Computed values

MgAl$_2$O$_4$ in Cmcm, no. 63, Te dopant on an Al site, substituted fraction x = 1/12 by GGA-PBEsol -> calculated energy separation between the highest filled and lowest empty states 0.589 eV
PdAu$_3$In$_3$Sn$_3$(11$\bar{2}$0) slab in P3m1, no. 156, 8.9 Å thick layer by HSE (remark: doubtful) -> DOS within ~0.2 eV of E$_F$ 0.389 states/eV per atom
β-Y$_2$Si$_2$O$_7$ in C2/m, no. 12, B dopant on a Si site, substituted fraction x = 1/6 by r2SCAN+rVV10 -> cell spin magnetic moment 1 μ_B, maximum local spin moment 0.553 μ_B
VTaO$_4$(010) slab in P2$_1$/c, no. 14, 9.4 Å thick layer by r²SCAN -> net spin moment 0.33 μ_B/atom
Al$_3$P$_2$Sb in P$\bar{4}$m2, no. 115, neutral Al-site vacancy (site 4 of 4), simulation box of 48 atoms by r²SCAN -> average outward breathing displacement of the defect's nearest neighbours -0.339 angstrom, greatest distance moved by any host atom 0.349 angstrom
SrGe$_2$I$_5$Br in Cm, no. 8 by r2SCAN+rVV10 -> volume 38.4 Å³/atom
Sn$_5$Ge$_3$O$_8$ in Pmm2, no. 25, Sb dopant on a Sn site (site 4 of 5), substituted fraction x = 1/10 by HSE -> calculated max. energy gap near E$_F$ 0.285 eV, calculated energy separation between the highest filled and lowest empty states 0.000 eV
Sn$_3$Ge$_4$C(11$\bar{2}$0) slab in P3m1, no. 156, 10.1 Å thick layer by HISS (remark: doubtful: it includes the strain energy of another functional's geometry) -> specific surface energy 0.70 J/m2